Simulation summary

| Compound | Case | Functional | Remark | Initial-state O 1s binding-energy shift (relative to its element's mean in the defect-free film) [eV] | Initial-state O 1s binding-energy shift (relative to the same atom without the defect) [eV] |
|---|---|---|---|---|---|
| amorphous Ga-Zn oxide (Ga:Zn = 5:1) | O atom (bonded to 2 Ga and 1 Zn; 2.89 Å from the defect) at an O vacancy with one H 2.8 Å away (charge -1; as H on metal; the missing O was bonded to 3 Ga; the metals nearest to the vacant site are Ga at 1.5 Å, Ga at 1.6 Å, Ga at 2.3 Å, Ga at 2.9 Å and Ga at 3.1 Å) | r2SCAN | not checked against measurements; a learned potential made the glass; metals trap two of the electrons; without the cell's charged background, about 0.2 eV higher per unit of positive charge; with the core hole its sign may differ | -0.50 | -0.07 |
| amorphous indium-zinc oxide (2:1 In:Zn) | O atom (bonded to 3 In and 1 Zn; 3.34 Å from the defect) at an O vacancy with one H 2.8 Å away (charge -1; as H on metal; the missing O was bonded to 3 In; the metals nearest to the vacant site are In at 1.4 Å, Zn at 2.0 Å, Zn at 2.4 Å, In at 2.5 Å and Zn at 3.2 Å) | r2SCAN | not checked against measurements; a learned potential made the glass; the structure isn't a minimum in HSE06; it may ionize in a larger cell; metals trap two of the electrons, and in HSE06 such forms are almost never as stable as charge +1; without the cell's charged background, about 0.2 eV higher per unit of positive charge; with the core hole its sign may differ | 0.01 | -0.09 |